DFT results

Formula; Symmetry; Method; Result
Np2O5Cl4; P-1; r²SCAN+rVV10; "hole mass (at 4° from a) 2.8 m_e; hole mass (at 9° from b) 5.4 m_e"
ScGa2; I41/amd; r²SCAN; "mean Bader basin volume (Sc) 11.6 Å³; mean Bader basin volume (Ga) 20.8 Å³"